Compound & Space group & System & Theory & Remark & net p-electron spin within the atom's projector augmented-wave sphere [electrons] \\
\hline
alpha-quartz SiO2 & P3221 & Ge on Si's site next to interstitial O, charge -1, spin 1/2, about C1 symmetry, nucleus: O with 2 Si at 1.60 to 1.61 Å, 2.76 Å from the atom with the most spin & hybrid DFT (HSE06) & - & 0.006 \\
monoclinic HfO₂ & #14 & nearest-neighbor Oᵢ–Si_Hf pair, charge -1, spin 1/2, about C1 symmetry, nucleus: O with 3 Hf at 2.09 to 2.15 Å, 4.45 Å from the atom with the most spin & hybrid DFT (HSE06) & this charge is never the stable one & 0.012 \\